[HSE06] IrCl2F4 (P-1): formation enthalpy = -1.07 eV/atom
[r2SCAN+U] Cr3V16O20 (C2/m): formation enthalpy = -2.10 eV/atom
[HSE06+D3] BiCuS2 (Pnma): formation enthalpy = -0.36 eV/atom [observed: formation enthalpy = -138.2 kJ/mol (298 K, EMF)]
[r2SCAN] RbNi3Pt2Al4 (R-3m): formation enthalpy = -0.59 eV/atom